With r2SCAN on r2SCAN+rVV10 geometries, we obtain for an O atom (in C9H17N2O3Ti; bonded to 2 O) of the adsorbed product of the step O-Ti(C5H5)(NMe2)2* + O3 → O-Ti(NMe2)2(C5H5O3)* (earlier: TiCp(NMe2)3 binds at O-H and loses NMe2 as HNMe2) on (101)-oriented α-cristobalite SiO2 with a single-silanol surface concentration of 4.9 × 10¹⁴ cm⁻² (adsorbed at a surface density of 0.61 × 10¹⁴ per cm²) (remark: the product may have lower forms) an atoms-in-molecules (AIM) charge on O in the ground state of -0.06 e.